DFT results

| formula | space group | case | theory | remark | result |
|---|---|---|---|---|---|
| amorphous indium gallium zinc oxide with an atomic ratio of In:Ga:Zn = 3:1:1 | - | O atom (bonded to 3 In and 1 Zn; 3.50 Å from the defect) at interstitial H (charge +1; as a hydroxyl; nearest metals In at 2.6 Å, In at 2.6 Å, In at 2.6 Å, Ga at 2.7 Å and In at 2.8 Å) | LAK on r2SCAN geometries | such values missed their lab check; a learned potential made the glass; includes a lasting rearrangement of the glass | quadrupole coupling C_Q of ¹⁷O 2.12 MHz |
| hydroxylated α-cristobalite SiO2(101) (single silanols, 4.9 OH/nm²) | - | band of the Si-O stretch of OH bonded to Si and Zr (one mode per cell) at the reacting site after the step Zr-O-H* + HfCl4 → Zr-O-HfCl3* + HCl (earlier: ZrCl4 binds at O-H and loses Cl as HCl, then H2O replaces the grafted group's Cl with OH, releasing HCl (three times)), 1.6 nm² surface cell | PBEsol | the product may have lower forms | mean length of the stretching bonds 1.690 Å |
| single Cs atom on freestanding monolayer 1H-MoSe2 with one Mo and its six coordinating Se atoms removed | - | - | HSE06+rVV10 on r2SCAN+rVV10 geometries | not checked against measurements; the empty opening is metastable; leaving the opening costs more | barrier to pass through the sheet from where it lands 1.06 eV |
| NH3* dissociation to NH2* and H* on the Rh(211) surface with 1.7 preadsorbed EtCp ligands per nm² | - | supercell area of 1.78 nm² | harmonic transition-state theory on RPBE//rev-vdW-DF2 | - | log10 of the forward rate constant in s⁻¹ (200 °C) 2.1; log10 of the forward rate constant in s⁻¹ (300 °C) 3.8; log10 of the forward rate constant in s⁻¹ (400 °C) 5.1; log10 of the backward rate constant in s⁻¹ (300 °C, per site at unit coverages) 0.8 |
| substitutional palladium on an tungsten site in a-W2C | - | avg. over sites | r2SCAN | a learned potential made the glass | Bader charge of Pd -0.34 e; Bader volume of Pd 15.6 Å³; magnetic moment of Pd 0 μB; distance from Pd to its nearest atom 2.22 Å |
| Si0.5Ge0.5(100), with OH on each dimer's Si and H on its Ge, on alternate sides of the row | - | band of the Ge-H stretch of GeH bonded to Ge and two Si (one mode per cell) at the reacting site before the step O-H* + Hf(NMe2)4 → O-Hf(NMe2)3* + HNMe2, 1.2 nm² cell | PBEsol | one random arrangement of the alloy | mean length of the stretching bonds 1.553 Å |
| clean W(110) surface | - | Cl atom (bonded to Ta, and to 2 W of the surface; one of 2 alike) of intact adsorbed TaCl5, θ = 0.88 nm⁻² | PBEsol ΔSCF on r2SCAN+rVV10 geometries | not checked against measurements; partly dissociated, with a bond stretched by over 18%; at best metastable, as a reacted form is lower | core-level Cl 2p3/2 binding-energy shift (relative to Cl bonded to Ta in gaseous TaCl5, a mean over 5 such atoms, after adding the adsorbate-free surface's work function) -1.80 eV |
| GaF3(01-12) with one added GaF3 unit | - | ligand transfer F* + SiCl2(CH3)2 → Cl* + SiFCl(CH3)2, which hands Cl to the added Ga atom (originally bonded to 6 F), 2.01 nm² supercell | ωB97M-V//r2SCAN+rVV10 | r2SCAN+rVV10 missed its lab check on barriers; a bond has opened before the start, over an unknown barrier; a higher saddle may lie on the way; the barrier may be largely the molecule's release from another site | activation barrier (from the adsorbed state) 1.22 eV; transition-state energy (relative to the separated reactants) 0.19 eV; reverse barrier (from the adsorbed products) 0.60 eV |
| fluorine substituting for oxygen in amorphous gallium zinc oxide with Ga:Zn = 1:2 | - | site: O, original bonds: O–Ga 1.83 Å, O–Ga 1.85 Å, O–Zn 1.99 Å | HSE06 | a learned potential made the glass; not checked against measurements; one site in one model; one of its charges may have a lower form; includes a lasting rearrangement of the glass | transition level below conduction band (+1/-1) -0.55 eV |
| CdI2-type HfS2 | - | interstitial titanium atom, each chemical potential set to the energy per atom of the pure element | HSE06 | a lower state may be missing; a hybrid suits this metal reservoir poorly; not checked against measurements | formation energy with Fermi level in mid gap -2.65 eV; most stable charge with Fermi level in mid gap 3 e; formation energy with Fermi level at valence band top (charge +3) -5.45 eV; formation energy with Fermi level at valence band top (charge +2) -4.51 eV; formation energy with Fermi level at valence band top (charge +1) -2.83 eV |
| β-Ga2O3 | C2/m | lithium incorporated on the gallium sublattice adjacent to sulfur incorporated on the oxygen sublattice, charge -1, spin 1/2, on the Ga site with 4 O at a mean 1.84 Å and the O site with 3 Ga at a mean 1.91 Å, about Cs symmetry, nucleus: O with 2 Ga at 1.79 to 1.84 Å and 1 Li at 1.82 Å, 2.86 Å from the atom with the most spin, mean of 2 alike | r2SCAN on HSE06 geometries | this charge is never the stable one | quadrupole coupling eQVzz/h of ¹⁷O -5.30 MHz; net spin on the atom (in its Voronoi cell) 0.079 electrons |
| SiH3N(CH3)2* → SiH2N(CH3)2* + H* step on Si-terminated CoSi2(111) at a CH2CHCH2 precoverage of 6.3 nm⁻² | - | supercell area of 1.12 nm² | harmonic transition-state theory on RPBE//rev-vdW-DF2 | the surface itself rearranges; the search may have missed a lower arrangement of the layer; no saddle, and the path may rise further; may be too fast, as any rise to the separated fragments isn't counted; the reactant is unbound in this method, so this means little | log10 of the forward rate constant in s⁻¹ (200 °C) -17.0; log10 of the forward rate constant in s⁻¹ (300 °C) -12.2; log10 of the forward rate constant in s⁻¹ (400 °C) -8.9 |
| [La(NH2OH)(OH)(H2O)6]²⁺(aq) | - | square antiprismatic, singlet, ligand bound by 1 amine N, protonated at O on N; ligand, in any protonation state: hydroxylamine | B3LYP-D4/C-PCM with 12 explicit outer waters | - | mean bond length from La to the ligand's amine N 2.800 Å; mean bond length from La to hydroxide 2.486 Å; mean bond length from La to water 2.650 Å; number of hydrogen bonds donated to the outer waters 11; number of hydrogen bonds accepted from the outer waters 7 |
| bare rutile TiO2(110) | - | ordered monolayer of the amine C12H27N (R-NH2 → RNH2*, R = dodecyl), 5.23 × 10¹⁴ molecules/cm², 2 per cell | rev-vdW-DF2 | sensitive to the slab's thickness; not every molecule is bonded to the surface | number of gauche bonds in the tails 0 per cell; mean number of bonds to the surface 0.5 per molecule; bond length from the molecule's N to the surface's Ti 2.25 Å |
| α-Al2O3 | R-3c | chlorine incorporated on the oxygen sublattice adjacent to nitrogen incorporated on the oxygen sublattice, charge +1, spin 1/2, about C1 symmetry, nucleus: O with 4 Al at 1.86 to 1.98 Å, 2.71 Å from the atom with the most spin | DD-PBE0 on HSE06 geometries | - | isotropic ¹⁷O hyperfine coupling a -3.38 MHz; axial ¹⁷O hyperfine coupling b (A∥ = a + 2b) -2.63 MHz; quadrupole coupling eQVzz/h of ¹⁷O 2.38 MHz; net spin on the atom (in its Voronoi cell) 0.013 electrons |
| wurtzite AlN | P63mc | Ca on Al's site next to Zn on Al's site, in its lowest form at each charge | HSE06 | not checked against measurements | lowest principal value of the elastic dipole (positive if it expands the crystal) (charge -1, Fermi level at the valence band top) 11.0 eV; middle principal value of the elastic dipole (positive if it expands the crystal) (charge -1, Fermi level at the valence band top) 27.0 eV; highest principal value of the elastic dipole (positive if it expands the crystal) (charge -1, Fermi level at the valence band top) 27.1 eV |